Simulation summary

PdIn2Te3 [R-3m] was studied in PBEsol with the coupling to phonons, where its γ equals 10.19 mJ/(mol K²).
hexagonal LiZnSb [P63mc] was studied in r2SCAN meta-GGA, where its average volume per atom equals 20.3 Å³/atom.
BaB2Se4 [Cccm] was studied in HSE06 hybrid DFT, where its theoretical Eg (direct) equals 2.67 eV.
Tl2AgCuI4 [I-42m] was studied in r2SCAN meta-GGA, where its average volume per atom equals 33.2 Å³/atom.
Ge2ICl3 [Cm] (gap: HSE06, wavelength: 589, thickness: 500) was studied in r2SCAN with spin-orbit coupling, by independent particles and with the shift to HSE06's gap, at long wavelengths, where its long-wavelength refractive index (IPA + SOC) equals 2.14 and its static-limit birefringence Δn(0) at the independent-particle level (SOC included) equals 0.517.
Within a calculation of effective masses (r2SCAN on HSE06's structure, without spin-orbit coupling), CsAgPdCl6 [F-43m] is found to have an average effective mass of holes of 2.37 m_e, an electron density-of-states effective mass of 0.83 m_e, a m*e along the lightest axis of 0.39 m_e, a m*e along the heaviest axis of 0.39 m_e, an energy separation to the next conduction band at the CBM of 1.94 eV and a valence-band DOS effective mass of 10.42 m_e.
Within a learned potential, which relaxed it where DFT didn't, CaPt3In [R3m] is found to have a relaxed volume (MLIP only) of 19.46 Å³/atom, a formation energy E_f from a purely MLIP-based relaxation of -0.480 eV atom⁻¹ and a ΔE_hull from MLFF-only structural relaxation of 259 meV/atom.
Within r2SCAN meta-GGA, NaNbTeS [P-3m1] is found to have a net magnetic moment μ of 0.00 Bohr magnetons per atom.
Na2HgSe2 [Ibam] was studied in r2SCAN+rVV10, where its density ρ equals 5.22 g cm⁻³ and its crystal binding energy relative to isolated atoms equals 2.52 eV atom⁻¹.
Pd2Te [Fm-3m] was studied in r2SCAN meta-GGA, where its density ρ equals 9.36 g cm⁻³, its formation energy ΔEcp relative to the most competing phases equals 112 meV/atom, its crystal binding energy relative to isolated atoms equals 3.72 eV atom⁻¹ and its density of states at the Fermi level equals 0.60 per eV per atom.
Within the Bethe-Salpeter equation (on r2SCAN's bands), K2S3 [Cmc21] (gap: G0W0) is found to have a BSE-calculated electron–hole binding energy of the lowest-lying spin-singlet exciton of 0.847 eV, a splitting between the lowest singlet exciton and the first bright exciton of 718 meV and a ΔEST of 445.5 meV.
LiBCl4 [I-4] was studied in DFT-LDA, where its TD-DFT optical penetration depth δp at λ = 30.4 nm equals 293.3 nm, its TD-DFT optical penetration depth δp at λ = 58.4 nm equals 11.4 nm, its 30.4 nm reflectivity calculated with time-dependent DFT equals 0.30 %, its 58.4 nm reflectivity calculated with time-dependent DFT equals 8.6 % and its absorption length ratio L_abs(30.4 nm)/L_abs(58.4 nm) equals 25.6.
Within HSE06 hybrid DFT, NaAgTe [P63mc] is found to have a theoretical Eg of 1.18 eV.
TlAgBe2Te4 [I-4] was studied in HSE06 hybrid DFT, where its theoretical Eg (direct) equals 0.79 eV.
Within r2SCAN meta-GGA, ScZrCN [P4/mmm] is found to have a density ρ of 5.49 g cm⁻³, a crystal binding energy relative to isolated atoms of 6.97 eV atom⁻¹ and a density of states at the Fermi level of 0.131 per eV per atom.
Within HSE06 hybrid DFT, BaBeAlI7 [P1] is found to have a theoretical Eg of 3.72 eV.